Within GFN1-xTB (tight binding), SnSi2Ge2 (space group Cm) is found to have an energy relative to the composition-weighted average of SnGe$_{4}$ and SnSi$_{4}$ in their C2/m forms of -65.14 meV/atom.